DFT results

rev-vdW-DF2 gives a two-dimensional (2D) nanosheet of As2SSe2 in R-3m, #166 (2-layer-thick film) an ionization energy of 5.44 eV.

PBEsol gives neutral v_Hf (next to 2 Hf, 5 Sc and 5 Zr) in Sc3Hf4Zr4 in P-1, #2 (44-atom supercell, referenced to the pure elements) a defect formation energy of 1.94 eV.

optPBE-vdW predicts that the (100) surface of CeCoGe3 in I4mm (6.4 Å film) has a work function of 4.16 eV.

DD-r2SCANH predicts that Na2Li2SrP2 in R-3m, #166 has a computed widest gap near the Fermi level of 2.277 eV and a computed gap between filled and empty levels of 2.277 eV.

HLE17 gives the (11-20) surface of VHf2TaC4 in R-3m (4.7 Å film) a density of states within about 0.2 eV of the Fermi level of 0.475 states/eV per atom.

PET-OMat-S (machine-learned potential) predicts that neutral H_i in W3Ge in Pm-3n, #223 (W-rich limit, 32-atom supercell) has a defect formation energy of 1.12 eV.

BLYP predicts that RuNi4 in I4/m (remark: doubtful: it includes the strain energy of another functional's geometry) has an energy of formation of 0.11 eV/atom.

r2SCAN gives Bi_Se in Mg2Zn2SeTe3 in Pm, #6 (site fraction 1/4) a computed widest gap near the Fermi level of 0.881 eV and a computed gap between filled and empty levels of 0.000 eV.

PBEsol gives CuAgAl2S3Te in P1, #1 an energy of formation of -0.63 eV/atom.

HSE06 predicts that a (010) slab of CuBSe2 in Pna21, #33 (11.0 Å thick film) has an electron affinity of 3.19 eV.

HSE06 predicts that Ca5MgTe6 in C2/m, #12 has a hole mass (harmonic mean over directions) of 0.331 m_e.

optB88-vdW gives neutral Pd_Ge in Ca3PdGa3Ge2 in P31m, #157 (54-atom simulation cell) a density of states within about 0.4 eV of the Fermi level of 0.358 states/eV per atom.